crystal	system	method	remark	energy change of the surface reaction, each species adsorbed on its own [eV]
CHOH* dissociation into CH* and OH* on Ir(100)	-	r2SCAN+rVV10//rev-vdW-DF2	not checked against measurements	-1.03
reaction HiPr-amd* → iPr-amd* + H* on Al/Cu-terminated θ-CuAl2(101)	HiPr-amd: N,N'-diisopropylacetamidine, iPr-amd: N,N'-diisopropylacetamidinate	rev-vdW-DF2	not checked against measurements	-0.39